crystal & symmetry & system & method & remark & result \\
\hline
freestanding (-101)-oriented monoclinic Hf$_{0.5}$Zr$_{0.5}$O$_{2}$ (P21/c) thin film with a thickness of 8 cation layers & - & layer-by-layer Hf/Zr alternation, 1 O-to-NH substitution(s) per surface in a 35 Å² cell & LDA on r2SCAN+rVV10 geometries & not checked against measurements & surface energy (mean of both faces, relative to the crystal and free NH3 and H2O at 0 K) 2.06 J/m²; energy relative to the bulk monoclinic (P21/c) phase and free NH3 and H2O at 0 K 563.4 meV per cation; energy change from the bare film (per O replaced by NH, taking up NH3 and giving off H2O, negative if favorable) 1.056 eV \\
Ga$_{0.75}$Sc$_{0.25}$N (wurtzite), In content 16.7% of cation sites & - & cell and ions relaxed to zero stress, single Ga$_{28}$Sc$_{12}$In$_{8}$N$_{48}$ SQS cell & HSE & the same calculation in r2SCAN+rVV10 missed its lab check & optical permittivity perpendicular to c 5.47; optical permittivity along c 5.63 \\
reaction AlCpCl* → AlCl* + (Cp)* on Al-terminated γ-TiAl(110) & - & - & rev-vdW-DF2 & the saddle has no imaginary mode on a rigid slab & Al-C distance in the transition state (breaking bond) 2.60 Å; net Bader charge on the adsorbate in the transition state -0.89 e; zero-point correction to the forward barrier -0.02 eV \\
m-HfO$_{2}$ & - & interstitial B atom, in the lowest-energy configuration along its migration path & GGA-PBEsol & a rival form or path lies close; not checked against measurements & lowest principal value of the elastic dipole (positive if it expands the crystal) (charge +3, Fermi level at the valence band top) -4.5 eV; middle principal value of the elastic dipole (positive if it expands the crystal) (charge +3, Fermi level at the valence band top) 11.8 eV; highest principal value of the elastic dipole (positive if it expands the crystal) (charge +3, Fermi level at the valence band top) 17.1 eV \\
C$_{2}$H$_{6}$* on Al/Ni-terminated NiAl(110) & - & - & detailed balance with unit sticking on optB88-vdW//rev-vdW-DF2 & the same calculation in rev-vdW-DF2 missed its lab check on binding energies & log10 of the desorption rate constant in s⁻¹ (200 °C) 11.5; log10 of the desorption rate constant in s⁻¹ (300 °C) 11.8; log10 of the desorption rate constant in s⁻¹ (400 °C) 12.0 \\
In-Ga-Zn oxide (amorphous, 3:1:1 metal atomic ratio) & - & O atom (bonded to 4 In at 2.11 to 2.37 Å), pristine structure from quench run 3 & r²SCAN & such values missed their lab check; a learned potential made the glass & quadrupole coupling C_Q of ¹⁷O 1.13 MHz; field-gradient asymmetry η 0.71 \\
gas-phase reaction Rh(acac)(C4H6) → Rh(acac) + butadiene & - & C4H6: butadiene, acac: acetylacetonato & a collision-limit estimate on ωB97M(2)//PBE0-D3(BJ) & not checked against measurements; a ground state's spin is unsure & log10 of an upper bound on the high-pressure rate constant in s⁻¹ (200 °C) -16.8; log10 of an upper bound on the high-pressure rate constant in s⁻¹ (300 °C) -10.4; log10 of an upper bound on the high-pressure rate constant in s⁻¹ (400 °C) -5.9 \\
α-Al2O3 & R-3c & C on Al's site next to interstitial O, charge +2, C1 symmetry, atom: the defect's O, with 1 O and 1 C as neighbours & r²SCAN & - & single-atom (Einstein) wavenumber (stiffest axis, with all other atoms held) 808 cm-1; single-atom (Einstein) wavenumber (middle axis, with all other atoms held) 700 cm-1; single-atom (Einstein) wavenumber (softest axis, with all other atoms held) 362 cm-1 \\
aqueous equilibrium [MoO3(OH)]⁻ + C3H6O3 ⇌ [MoO2(C3H4O3)(OH)(H2O)]⁻ & - & ligand, in any protonation state: L-lactate & ωB97M-V/SMD//B3LYP-D4 with 12 explicit outer waters & not checked against measurements, and ωB97M-V/SMD's mean absolute error on binding constants is 1.8 log units & log10 of the equilibrium constant at 25 °C 3.1; standard Gibbs energy of reaction at 25 °C -17.8 kJ/mol \\
polar orthorhombic (Pca21) ZrO2 with Si on 6.25% of the cation sites & - & clamped to the polar phase's (111) plane at -2% biaxial strain, in its own lowest orientation, one quasi-random Zr30Si2O64 cell & r2SCAN+rVV10 & the best-oriented polar phase is strongly distorted & effective coordination number of Si 4.9; mean bond length of Si 1.734 Å; effective coordination number of Zr 6.4; mean bond length of Zr 2.119 Å; effective coordination number of O 3.0; mean bond length of O 2.074 Å \\
the gas-phase dissociative ionization e⁻ + benzotriazole → C6H4N3⁺ (SMILES c1ccc2c(c1)[N]N=N2) + H + 2 e⁻ & - & - & ωB97M-V//ωB97X-D3(BJ) & a ground state's spin is unsure & thermochemical threshold energy at 0 K 13.54 eV \\
Al(CH$_{3}$)$_{2}$Cl$_{2}$* on Al/Rh-terminated RhAl(110) & - & - & RPBE//rev-vdW-DF2 & the same calculation in rev-vdW-DF2 missed its lab check & formation energy (against Al(s), CH4(g), HCl(g) and H2(g)) -0.92 eV \\
bare W(110) surface & - & reaction Ru(EtCp)2 → C14H17Ru* + H* (by C-H scission; Ru(EtCp)2 = bis(ethylcyclopentadienyl)ruthenium), in-plane cell area 1.13 nm² & r2SCAN+rVV10 & this method missed its lab check on barriers; crowded by its periodic images; the adsorbed molecule has a nearly broken bond & activation barrier (from the adsorbed state) 0.34 eV \\
neutral Ga–As bond hydrolysis in Ga(OH)$_{2}$(H$_{2}$O)–AsH$_{2}$ (GaAs cluster model) in water & - & no further explicit waters, etchant at 1 mol/L, hydrolysis & LC-ωPBE-D3(BJ)/SMD//B3LYP-D4 & this method missed its lab check; the metal has fewer neighbors than in many solids, so may react far more easily than its film; the metal may hold too few waters; ωB97M-V's barriers on metals are below measured ones & Gibbs energy barrier at 25 °C (largest rise from the reactants or any minimum reached first) 84.0 kJ/mol; log10 of the Eyring rate per bond in s⁻¹ (25 °C, in pure water) -1.9 \\
amorphous In-Ga-Zn oxide (In:Ga:Zn = 1:3:2) & - & Ga atom (bonded to 4 O at 1.86 to 1.89 Å), defect-free, quenched sample 7 & r2SCAN with semicore states & such values missed their lab check; a learned potential made the glass & quadrupole coupling C_Q of ⁷¹Ga -13.3 MHz \\
conversion of Si(CH$_{3}$)(OSiH$_{3}$)$_{3}$ and H$_{2}$O to CH$_{4}$ and Si(OH)(OSiH$_{3}$)$_{3}$ in an aqueous medium & - & 1 M undissociated species in pure water, implicit solvent only & ωB97M-V/C-PCM//B3LYP-D4 & checked against only a few measurements & Gibbs energy of reaction at 25 °C -103.2 kJ/mol \\
tetragonal rutile SnO$_{2}$ & - & Y atom occupying a Sn lattice site, most stable geometry for each charge state & DD-r2SCAN & not checked against measurements & relaxation volume (charge 0) 10.9 Å³ \\
hydrogenated amorphous silicon carbide (a-SiC:H, 42 at.% H, Si$_{40}$C$_{44}$H$_{60}$ cell) & - & reaction Si-CH3 + HF → Si-F + CH4 of one molecule with one Si-CH3 bond, one 1.85 Å bond, chosen for its low-lying saddle point, between the attacked Si (bonded to 4 C) and the leaving C (bonded to 3 H and 1 Si, at 105°, 111° and 116° to the bond) & transition-state theory on r2SCAN+rVV10 & not checked against measurements; the glass is a bond-switching model; may be several orders of magnitude too high; no tunnelling or back reaction & log10 of the rate constant in s⁻¹ (once the molecule is beside the bond, 25 °C) -13.7; log10 of the rate per bond in s⁻¹ (in equilibrium with the gas at 1 bar, 25 °C) -13.7 \\
Pt & Fm-3m & Pt-site Sc at the energy barrier top for 1/6[11-2] shear on (111) & r²SCAN & not checked against measurements & segregation energy (on the site nearest the fault plane, negative if bound) -0.068 eV; segregation energy (on the lowest site near the fault, negative if bound) -0.123 eV; change in the fault energy per 1% of sites (estimated for a dilute random solution) -9.3 mJ/m² \\
interstitial Cu atom in organosilicate glass (SiCOH) with one methyl per three Si atoms & - & in charge state 0, mean value across supercells & HSE06 on r2SCAN geometries & not checked against measurements; the glass is a bond-switching model & barrier to migrate 10 Å from its lowest site 0.44 eV \\
amorphous SiO$_{2}$ with 4.1 Si-CH$_{3}$ groups/nm² & - & C atom (in a molecule with no bond to the surface; bonded to 3 H and C; 1.5 Å above the adsorbate-free surface's top heavy atom) of intact adsorbed (3-aminopropyl)triethoxysilane, at a coverage of 0.69/nm² & r2SCAN on r2SCAN+rVV10 geometries & one small patch, and a learned potential made the glass & Bader charge of C (ground state) 0.00 e; Bader charge of C (with the core hole, counting its charge) -1.14 e; adsorbate's gain of Bader electrons with the core hole (which overstates the charge transfer) 0.05 \\
In-Ga-Zn oxide (amorphous, 2:2:1 metal atomic ratio) & - & In atom (neighbours O at 2.02, 2.06, 2.15, 2.22 and 2.53 Å; nearest metal Ga at 2.98 Å; 3.55 Å from the defect) at interstitial H (charge +1; as a hydroxyl; nearest metals Ga at 2.3 Å, Ga at 2.5 Å, Zn at 2.6 Å, In at 2.7 Å and Zn at 3.2 Å) & LAK on r2SCAN geometries & such values missed their lab check, which had only other elements; a learned potential made the glass; the sign means little, as η is near 1 & quadrupole coupling C_Q of ¹¹⁵In -370 MHz; field-gradient asymmetry η 0.87 \\
free-standing rs-ZnO(110) (bulk space group Fm-3m, thickness of 9 cation layers) & - & unpassivated & HSE06 on r2SCAN+rVV10 geometries & this method missed its lab check; the k-mesh can miss a band edge & ionisation energy (from the bulk band edge, mean of both faces) 6.14 eV \\
In-Ga-Zn oxide (amorphous, 1:3:6 metal atomic ratio) & - & Zn atom (bonded to 4 O at 1.88 to 1.99 Å), pristine structure from quench run 1 & r2SCAN with semicore states & such values missed their lab check; a learned potential made the glass & quadrupole coupling C_Q of ⁶⁷Zn -17.6 MHz \\